DFT results

Task: estimate the r2SCAN result for the (110) surface of TiGeSi in Fdd2 (8.5 Å film).
Answer: density of states within about 0.2 eV of the Fermi energy 0.466 states/eV per atom

Q: What does PBEsol give for the (010) surface of Ir3Rh intermetallic in C2/m (8.1 Å thick film)?
A: The density of states within about 0.2 eV of the Fermi energy is 1.284 states/eV per atom.

Task: estimate the PBEsol result for the (11-20) molybdenum mononitride surface in P63/mmc (5.7 Å thick film).
Answer: density of states within about 0.2 eV of the Fermi energy 0.570 states/eV per atom

Q: What does r²SCAN+rVV10 give for the (110) half-Heusler PtMnSb surface (6.6 Å thick film) (remark: doubtful)?
A: The density of states within about 0.2 eV of the Fermi energy is 0.346 states/eV per atom and the spin polarization ratio near the Fermi energy is 25.91 %.